Calculated properties

Crystal, Symmetry, Functional, Result
Hg6ZnTe7, "R3m, No. 160", PBEsol, single-crystal elastic constant C44 13.14 GPa; Poisson's ratio (Voigt–Reuss–Hill average) 0.345; isotropic aggregate V_P 2.858 km s⁻¹; v_t (polycrystal) 1.390 km s⁻¹; Debye temperature from elastic wave velocities 144.2 K
AlGa4P3Sb2, "R3m, No. 160", PET-MAD-S 1.6 (machine-learned potential), "single-crystal elastic constant C44 35.29 GPa; Poisson's ratio (Voigt–Reuss–Hill average) 0.250; hardness (Vickers, empirical estimate) 5.876 GPa; isotropic aggregate V_P 5.080 km s⁻¹; v_t (polycrystal) 2.932 km s⁻¹; Debye temperature from elastic wave velocities 338.1 K"
Co6NbTi, "P4/mmm, No. 123", SevenNet-0 (machine-learned potential), single-crystal elastic constant C44 90.47 GPa; Poisson's ratio (Voigt–Reuss–Hill average) 0.363; isotropic aggregate V_P 5.599 km s⁻¹; v_t (polycrystal) 2.595 km s⁻¹; Debye temperature from elastic wave velocities 381.6 K
Mg6TiO8, Fm-3m, PBEsol, single-crystal elastic constant C44 118.6 GPa; Poisson's ratio (Voigt–Reuss–Hill average) 0.208; isotropic aggregate V_P 8.810 km s⁻¹; v_t (polycrystal) 5.348 km s⁻¹; Debye temperature from elastic wave velocities 816.5 K
BaCaAuP, F-43m, PBEsol, single-crystal elastic constant C44 12.69 GPa; Poisson's ratio (Voigt–Reuss–Hill average) 0.325; isotropic aggregate V_P 3.427 km s⁻¹; v_t (polycrystal) 1.745 km s⁻¹; Debye temperature from elastic wave velocities 197.4 K
HfNa2F6, "P-31m, No. 162", PET-MAD-S 1.6 (machine-learned potential), single-crystal elastic constant C44 40.95 GPa; Poisson's ratio (Voigt–Reuss–Hill average) 0.280; isotropic aggregate V_P 4.243 km s⁻¹; v_t (polycrystal) 2.344 km s⁻¹; Debye temperature from elastic wave velocities 325.4 K
Pd2NbTa, "P4mm, No. 99", PET-MAD-S 1.6 (machine-learned potential), single-crystal elastic constant C44 85.54 GPa; Poisson's ratio (Voigt–Reuss–Hill average) 0.382
CuRhIn4, "I422, No. 97", MACE-MPA-0 (machine-learned potential), single-crystal elastic constant C44 26.97 GPa; Poisson's ratio (Voigt–Reuss–Hill average) 0.319; isotropic aggregate V_P 3.641 km s⁻¹; v_t (polycrystal) 1.877 km s⁻¹; Debye temperature from elastic wave velocities 230.8 K
VGeP, "I4mm, No. 107", PET-OMAD-S (machine-learned potential), single-crystal elastic constant C44 132.4 GPa; Poisson's ratio (Voigt–Reuss–Hill average) 0.158; isotropic aggregate V_P 7.119 km s⁻¹; v_t (polycrystal) 4.538 km s⁻¹; Debye temperature from elastic wave velocities 629.5 K
ZnSc2BaSe5, "I4/mcm, No. 140", PET-MAD-S 1.6 (machine-learned potential), single-crystal elastic constant C44 31.61 GPa; Poisson's ratio (Voigt–Reuss–Hill average) 0.288; isotropic aggregate V_P 4.399 km s⁻¹; v_t (polycrystal) 2.399 km s⁻¹; Debye temperature from elastic wave velocities 279.4 K
AlZnAuSc, "F-43m, No. 216", PBEsol+SOC, single-crystal elastic constant C44 58.90 GPa; Poisson's ratio (Voigt–Reuss–Hill average) 0.358; isotropic aggregate V_P 4.394 km s⁻¹; v_t (polycrystal) 2.064 km s⁻¹; Debye temperature from elastic wave velocities 271.7 K
AgBaSb, "P-6m2, No. 187", PET-OMAD-S (machine-learned potential), single-crystal elastic constant C44 17.32 GPa; Poisson's ratio (Voigt–Reuss–Hill average) 0.262; isotropic aggregate V_P 3.325 km s⁻¹; v_t (polycrystal) 1.889 km s⁻¹; Debye temperature from elastic wave velocities 199.4 K